(111)-oriented polar orthorhombic Hf<sub>0.5</sub>Zr<sub>0.5</sub>O<sub>2</sub> (space group Pca2_1) between short-circuited (0001)-oriented ruthenium electrodes (6 cation planes thick, ordered alloy, hcp Ru strained to fit the film, abrupt single-domain model, polarization counted from cubic fluorite, with W in place of the metal of the electrode's first plane at its top interface, polarized toward the top interface, at the interface that the polarization points toward) was studied in r2SCAN+rVV10 (remark: not checked against measurements; the film became distorted at an interface), where its distance from the film's outermost cations to the electrode's first plane equals 2.68 Å, its buckling of the electrode's first plane equals 0.37 Å, its Bader charge of the nearer half of the electrode equals 1.11 e/nm², its mean Bader charge of the film's outermost O equals -1.31 e and its greatest height of the film's O beyond its outermost cations equals 1.21 Å.